compound  symmetry  method  magnetocrystalline anisotropy constant [MJ/m³]  E<sub>MCA</sub> [meV per magnetic atom]
Sr2MnNi3Ge4  P-4m2  r2SCAN + spin-orbit coupling  0.057  0.063